First-principles data

- amorphous In-Ga-Zn oxide (In:Ga:Zn = 2:1:1), O atom (bonded to 1 In, 1 Ga and 1 Zn at 1.84 to 2.14 Å), defect-free, quenched sample 3: r2SCAN (remark: such values missed their lab check; a learned potential made the glass) ¹⁷O quadrupole coupling constant (C_Q) -3.48 MHz, electric field gradient asymmetry parameter 0.77
- amorphous In-Zn-O with In:Zn = 1:3, O atom (bonded to 2 In and 2 Zn; 3.42 Å from the defect) at an O vacancy holding one H (charge -1; as H on metal; the missing O was bonded to 1 In and 3 Zn; nearest metals Zn at 1.5 Å, Zn at 2.0 Å, Zn at 2.1 Å, In at 2.1 Å and In at 3.5 Å): HSE06 on r²SCAN geometries (remark: such values missed their lab check; a learned potential made the glass; it may ionize in a larger cell; metals trap two of the electrons, and in HSE06 such forms are almost never as stable as charge +1) ¹⁷O quadrupole coupling constant (C_Q) -1.58 MHz